Simulation summary

1. InGa5N6 [Cm]: LDA electron effective mass 0.16 m_e
2. TeMoO6 [P4mm]: PW91 (remark: doubtful: the gap is so narrow that the bands may be inverted) electron effective mass 0.36 m_e
3. InGaO3 [P63/mmc], +0.8% biaxial strain in the (0001) plane: LDA electron effective mass 0.20 m_e
4. Pb3HfTi2O9 [Pmm2]: LDA (remark: doubtful) electron effective mass 1.01 m_e
5. B4PAsSb2 [P3m1]: PBE electron effective mass 0.37 m_e
6. Pb2ZrSnO6 [Amm2], -2.25% biaxial strain in the (100) plane: r²SCAN electron effective mass 0.31 m_e
7. SnSi5C6 [P3m1]: PBE electron effective mass 0.42 m_e
8. Cd2SnO4 (cadmium stannate) [Imma], on the lattice of Zn2SnO4: PBE electron effective mass 0.22 m_e [experimental value: Cd2SnO4 (phase not stated): electron mass 0.39 m_e (film, 7e+20 carriers per cm³, 298 K, degenerate n-type, sputtered, from imaginary permittivity, optical Drude analysis)]
9. Ga5Al3P4As4 [R3m], +2% biaxial strain in the (10-10) plane: PBEsol+D3(BJ) electron effective mass 0.09 m_e
10. alpha-magnesium hydride [P42/mnm], at 4 GPa: PW91 electron effective mass 0.51 m_e
11. Al2TaPO8 [P2]: PBEsol (remark: doubtful) electron effective mass 1.33 m_e
12. Ga5PAs4 [Cm]: r²SCAN electron effective mass 0.07 m_e